DFT results

- a-As40Sb12S48 (at.%): a learned potential density ρ 3.567 g/cm^3, atomic number density ρ0 35.825 atoms/nm³, average coordination number 2.536